NaAg3Bi2Ni4V6O24 (P-1), (1-30) surface
functional: r²SCAN+U
surface energy: 0.60 J/m²

ScIr$_{3}$Si$_{7}$ (R$\bar{3}$c)
functional: r²SCAN, Reuss's bound at 300 K
Reuss bulk modulus at 300 K by r2SCAN: 189.0 GPa